DFT results

With HSE06 hybrid DFT, we obtain for Se-site Sb (Sb_Se) (site 1 of 2) in BaLi₂SSe₃Si (Cm) (1 out of 12) a length of lattice vector a of 8.395 Å, a lattice parameter b of 9.736 Å, a unit-cell edge length c of 6.341 Å, an average distance from the impurity site to its closest neighbour of 2.503 Å and a ΔV_atom/V_atom of 2.023 %.
Calculations on AlIn₂Te₄ (I-42m) with GGA-PBEsol yield a length of lattice vector a of 6.940 Å, a unit-cell edge length c of 9.847 Å, a mass density of 5.370 g cm⁻³, an avg. NN distance r_NN of 2.704 Å and a mean In–neighbor distance (4 nearest neighbors) of 2.884 Å.
Calculations on wurtzite-stannite Cu₂S₄SnZn with HSE06 hybrid DFT yield a length of lattice vector a of 7.657 Å, a lattice parameter b of 6.673 Å and a unit-cell edge length c of 6.335 Å.
With r2SCAN meta-GGA, we obtain for InGa4As5 (I-4m2) a length of lattice vector a of 4.062 Å and a unit-cell edge length c of 28.89 Å.
Calculations on Mg5PdZn2 (Fmmm) with r2SCAN meta-GGA yield a length of lattice vector a of 9.862 Å, a lattice parameter b of 9.862 Å and a unit-cell edge length c of 12.22 Å.
With r2SCAN meta-GGA, we obtain for Pt-site Cd (Cd_Pt) in tetragonal PtS (1 out of 16) a length of lattice vector a of 3.515 Å, a unit-cell edge length c of 6.150 Å, a mean dopant–neighbour distance over the 4 closest atoms of 2.558 Å and a ΔV_atom/V_atom of 1.732 %.
With r2SCAN meta-GGA, we obtain for Pb2SnSe3 (Cmmm) a length of lattice vector a of 6.137 Å, a lattice parameter b of 18.34 Å, a unit-cell edge length c of 6.135 Å, a mass density of 7.408 g cm⁻³, an avg. NN distance r_NN of 3.033 Å and a separation of the closest pair of atoms of 2.989 Å.
Calculations on Se-site I (I_Se) (site 4 of 4) in Pb₇Se₄Te₃ (Cm) (1 out of 12) with GGA-PBEsol yield a length of lattice vector a of 7.714 Å, a lattice parameter b of 4.431 Å, a unit-cell edge length c of 25.46 Å, a mean dopant–neighbour distance over the 6 closest atoms of 3.329 Å and a ΔV_atom/V_atom of 1.490 %.